Simulation summary

Nb2Ni3Si (P63/mmc) / r2SCAN meta-GGA / bulk modulus B: 223 GPa
Cs3Mg2HgBi3 (Pmmn, orthorhombic) / r2SCAN+rVV10 / bulk modulus B: 19 GPa
WIrB4 (Pmma, orthorhombic) / r2SCAN meta-GGA / bulk modulus B: 318 GPa
TlRh2SbO6 (C2/m, monoclinic) / r2SCAN+rVV10 / bulk modulus B: 69 GPa
LuAsTe (Pnma) / r2SCAN meta-GGA / bulk modulus B: 72 GPa
K2LiIrF6 (Fm-3m) / r2SCAN meta-GGA / bulk modulus B: 57 GPa
Zr2BeB3 (Pmma, orthorhombic), no spin / r2SCAN meta-GGA / bulk modulus B: 204 GPa
Ti3O4 (I4/mmm) / GGA-PBE / bulk modulus B: 215 GPa